- otherwise hydrogen-saturated 2×1 silicon (001) surface, band of the Si-H stretch of SiH3 bonded to C (2 modes per cell) at the reacting site after the step Si2H6(g) → SiH3* + SiH3* (at the two atoms of one dimer (bare Si and bare C)), 2.4 nm² cell: PBEsol (remark: the product may have lower forms) d_avg of the bonds involved in the stretching mode 1.503 Å
- bare Ru(0001), band of the antisymmetric C-H stretch of CH3 bonded to O (2 modes per cell) at the reacting site before the step OMe* → H2C=O* + H* (earlier: OMe is adsorbed alone), 1.0 nm² cell: rev-vdW-DF2 d_avg of the bonds involved in the stretching mode 1.102 Å
- hydroxylated α-cristobalite SiO2(101) (single silanols, 4.9 OH/nm²), band of the Si-O stretch of OH bonded to Si (mixed with the motion of the slab's own bonds; the higher in wavenumber of 2 such; 3 modes per cell) at the reacting site before the step O-Hf(C5H5)2Cl* + H2O → O-Hf(C5H5)2(OH)* + HCl (earlier: HfCp2Cl2 binds at O-H and loses Cl as HCl), 1.6 nm² cell: r2SCAN+rVV10 d_avg of the bonds involved in the stretching mode 1.622 Å, Cartesian force constant of the bonded pair projected onto the bond axis 27.2 eV/Å², fraction of the band's vibrational character from the assigned motion 60 %
- β-Si3N4(0001) with 6.0 OH and 6.0 NH per nm², band of the Si-O stretch of OH bonded to Si (one mode per cell) at the reacting site after the step O-H* + SiMe3(NMe2) → O-SiMe3* + HNMe2, 1.5 nm² cell: r2SCAN+rVV10 (remark: the product may have lower forms) d_avg of the bonds involved in the stretching mode 1.634 Å, Cartesian force constant of the bonded pair projected onto the bond axis 25.6 eV/Å²